According to DFT (r2SCAN), a Sb substitutional on S (SbS) (site 1 of 2) in strontium gallium sulfide [Cccm] (sublattice concentration 1/32) has a total spin magnetic moment of the cell of 1 μ_B and a largest atomic spin magnetic moment of 0.334 μ_B.
According to DFT (r2SCAN), neutral interstitial Cl (Clᵢ) in rubidium beryllium chloride (RbBeCl₃) [C2/m] (supercell size: 30 atoms) has a total spin magnetic moment of the cell of 1 μ_B and a largest atomic spin magnetic moment of 0.357 μ_B.
At the rVV10 level, a Nb substitutional on Hf (NbHf) in hafnium zirconium tin selenide (HfZr₂SnSe₈) [P3̄m1] (sublattice concentration 1/4) (remark: doubtful) shows a total spin magnetic moment of the cell of 1 μ_B.
According to hybrid DFT (HSE06), a neutral Co vacancy in Sr2CoAuN [P4/mmm] (30-atom cell) (remark: doubtful) has a total spin magnetic moment of the cell of 1.211 μ_B and a largest atomic spin magnetic moment of 1.672 μ_B.
According to r2SCAN+D3(BJ)-ATM, an In substitutional on Ge (InGe) in natisite-type TiNa₂GeO₅ (sublattice concentration 1/4) has a total spin magnetic moment of the cell of 1 μ_B and a largest atomic spin magnetic moment of 0.097 μ_B.
At the PBEsol+SOC level, a Ru substitutional on Mg (RuMg) in pyrite-type magnesium dioxide (sublattice concentration 1/8) shows a total spin magnetic moment of the cell of 1.982 μ_B, a largest atomic spin magnetic moment of 0.863 μ_B and a magnitude of the largest atomic orbital magnetic moment of 0.032 μ_B.
At the DFT (r2SCAN) level, a Ta substitutional on Bi (TaBi) in rhombohedral AlBiO₃ (sublattice concentration 1/8) shows a total spin magnetic moment of the cell of 1.999 μ_B.
According to SCAN+rVV10, a Pt substitutional on Ni (PtNi) in nickel orthogermanate [I4₁/amd] (sublattice concentration 1/8) has a total spin magnetic moment of the cell of 14 μ_B and a largest atomic spin magnetic moment of 1.677 μ_B.